DFT results

MS-PBEl gives chlorine replacing bromine (5-fold site) in orthorhombic Li2MnBr4 (Cmmm) (site fraction 1/16) a total magnetic moment per cell of 20 Bohr magnetons and a highest spin magnetic moment among all atomic sites of 4.528 Bohr magnetons. HSE06 gives a neutral ruthenium vacancy in monoclinic Nb2RuSi2 (C2/m) (supercell size: 30 atoms, reference: pure elements) (remark: doubtful: it includes the strain energy of another functional's geometry) a ΔEf of 4.26 eV. rVV10 predicts that a neutral selenium vacancy (site 2 of 5) in trigonal ordered Hf0.6Ti0.4Se2 (P-3m1) (supercell size: 45 atoms, reference: pure elements) has a ΔEf of 1.86 eV. r²SCAN predicts that the (100) surface of Pt4Pd3 (Immm) (4.1 Å film) has a mean distance to the closest neighbouring atom of 2.637 Å, a film thickness (nucleus to nucleus) of 2.684 Å and a shortest interatomic distance d_min of 2.502 Å. r²SCAN+D3(BJ)-ATM predicts that bismuth replacing silicon in trigonal AlSiCN (P3m1) (site fraction 1/18) (remark: doubtful: it includes the strain energy of another functional's geometry) has an energy of substitution of 7.25 eV. HSE06 gives orthorhombic Au6InSn3 (Cmc21) a calculated electronic band gap of 0.00 eV. HSE06 gives tetragonal YInAl2N4 (I-4) a calculated width of the largest electronic gap close to EF of 3.031 eV and a calculated HOMO-LUMO gap of 3.031 eV. LDA gives the (010) surface of NiAgSe3 (C2/m) (11.6 Å film) (remark: doubtful: it includes the strain energy of another functional's geometry) a surface energy σ of 0.98 J/m^2.